Q: What does r2SCAN with half a core hole give for an O atom (of a hydroxyl; neighbours In at 2.17 Å (which has 6 O), In at 2.17 Å (6 O); H at 0.973 Å; 0.97 Å from the defect) at interstitial H (charge +1; as a hydroxyl; nearest metals In at 2.4 Å, In at 2.6 Å, Ga at 2.9 Å, Ga at 3.0 Å and Zn at 3.2 Å) in amorphous InGaZnO4 with a low mass density of 5.24 g cm⁻³ (spectrum broadened by 1 eV, photon energies calibrated using the experimental ZnO peak) (remark: not checked against measurements; a learned potential made the glass)?
A: The O K-edge XAS peak cross-section (1st of 3 peaks) is 0.90 Mb, the O K-edge absorption cross section at the 2nd of 3 peaks is 1.17 Mb and the O K-edge absorption cross section at the 3rd of 3 peaks is 0.98 Mb.